r2SCAN+rVV10 run on uranium tetroxide [I4/mmm, #139] finished: magnetization M = 0.00 Bohr magnetons per atom
r2SCAN run on Na2MgBeH6 [Fm-3m, #225] finished: D_calc = 1.55 g/cm³, decomposition energy (negative if stable) = 115 meV per atom, cohesive energy = 2.35 eV per atom